First-principles data

Crystal, Space group, Method, Energy separation between the two highest valence bands [eV]
Mg3CdCl8, R-3m, r2SCAN+rVV10, 0.00
Mg2TaNi3Sb3, Cc, r2SCAN, 0.00